formula	space group	system	functional	remark	result
TiSi	Pnma	free-standing 0.73 nm thick (010) film, 4 atomic layers, 300 K, current along [100]	DFT-r2SCAN	not checked against measurements	ballistic conductance per unit width for a Fermi level shift of -0.2 eV 3.80 G₀/nm; ballistic conductance per unit width for a Fermi level shift of -0.1 eV 3.07 G₀/nm; ballistic conductance per unit width for a Fermi level shift of +0.1 eV 2.79 G₀/nm; ballistic conductance per unit width for a Fermi level shift of +0.2 eV 3.27 G₀/nm
WC	P-6m2	free-standing 1.17 nm thick (11-20) film, 8 atomic layers, 300 K, current along [1-100]	RPBE on rescaled r2SCAN geometries	not checked against measurements; functionals differ widely on its moments	ballistic conductance per unit width for a Fermi level shift of -0.2 eV 4.75 G₀/nm; ballistic conductance per unit width for a Fermi level shift of -0.1 eV 4.40 G₀/nm; ballistic conductance per unit width for a Fermi level shift of +0.1 eV 5.22 G₀/nm; ballistic conductance per unit width for a Fermi level shift of +0.2 eV 5.73 G₀/nm
osmium	P6_3/mmc, hexagonal	unsupported (10-10) film with a thickness of 3.09 nm, made, 26 atomic layers, both faces Os-terminated and cut 0.79 Å above the next layer, 300 K, current along [0001]	DFT-r2SCAN	not checked against measurements; magnetic here, unlike the bulk, perhaps spuriously; functionals differ widely on its moments	ballistic conductance per unit width for a Fermi level shift of -0.2 eV 44.6 G₀/nm; ballistic conductance per unit width for a Fermi level shift of -0.1 eV 43.7 G₀/nm; ballistic conductance per unit width for a Fermi level shift of +0.1 eV 40.3 G₀/nm; ballistic conductance per unit width for a Fermi level shift of +0.2 eV 39.6 G₀/nm
tantalum nitride	P-6m2, hexagonal	unsupported (0001) film with a thickness of 0.72 nm, made, 5 atomic layers, both faces Ta-terminated, with 6.7 Cl atoms/nm² adsorbed in an ordered layer on the top face, 300 K, current along [11-20]	DFT-r2SCAN	not checked against measurements; a slightly lower magnetic state may exist; the adsorbed atoms are so close that they probably repel and overlap	ballistic conductance per unit width for a Fermi level shift of -0.2 eV 6.77 G₀/nm; ballistic conductance per unit width for a Fermi level shift of -0.1 eV 5.77 G₀/nm; ballistic conductance per unit width for a Fermi level shift of +0.1 eV 3.57 G₀/nm; ballistic conductance per unit width for a Fermi level shift of +0.2 eV 2.79 G₀/nm
nickel disilicide	Fm-3m, cubic	unsupported (111) film with a thickness of 0.62 nm, made, 6 atomic layers, both faces Si-terminated and cut 0.78 Å above the next Ni layer, 300 K, current along [1-21]	RPBE on rescaled r2SCAN geometries	not checked against measurements; a slightly lower magnetic state may exist	conductance per unit width in the ballistic limit 5.54 G₀/nm; ballistic conductance normalised to cross-sectional area 0.679 ×10¹⁵ S/m²; ballistic conductance per unit area normalised by its bulk value 1.09; conductivity relative to bulk at the same constant relaxation time 0.938
ruthenium aluminide	Pm-3m, cubic	unsupported (111) film with a thickness of 1.12 nm, made, 13 atomic layers, both faces Al-terminated, with 6.5 N atoms/nm² adsorbed in an ordered layer on the top face, 300 K, current along [10-1]	RPBE on rescaled r2SCAN geometries	not checked against measurements	ballistic conductance per unit width for a Fermi level shift of -0.2 eV 10.7 G₀/nm; ballistic conductance per unit width for a Fermi level shift of -0.1 eV 9.29 G₀/nm; ballistic conductance per unit width for a Fermi level shift of +0.1 eV 7.54 G₀/nm; ballistic conductance per unit width for a Fermi level shift of +0.2 eV 6.06 G₀/nm
platinum	Fm-3m, cubic	unsupported (100) film with a thickness of 1.18 nm, made, 6 atomic layers, 300 K, current along [001]	r2SCAN on rescaled PBEsol geometries	not checked against measurements	conductance per unit width in the ballistic limit 22.6 G₀/nm; ballistic conductance normalised to cross-sectional area 1.48 ×10¹⁵ S/m²; ballistic conductance per unit area normalised by its bulk value 0.717; conductivity relative to bulk at the same constant relaxation time 0.512
zirconium nitride	Fm-3m, cubic	unsupported (100) film with a thickness of 1.83 nm, made, 8 atomic layers, 300 K, current along [011]	PBEsol + non-self-consistent spin-orbit coupling on rescaled r2SCAN geometries	not checked against measurements	conductance per unit width in the ballistic limit 23.9 G₀/nm; ballistic conductance normalised to cross-sectional area 1.02 ×10¹⁵ S/m²; ballistic conductance per unit area normalised by its bulk value 0.892; conductivity relative to bulk at the same constant relaxation time 0.820